{"compound": "Pd2CuAl", "space_group": "Cmmm", "method": "r²SCAN+SOC", "formation energy [eV/atom]": -0.6}
{"compound": "Sc2InN3", "space_group": "Pmmm, orthorhombic", "method": "PBEsol+SOC", "remark": "doubtful: it includes the strain energy of another functional's geometry", "formation energy [eV/atom]": -1.3}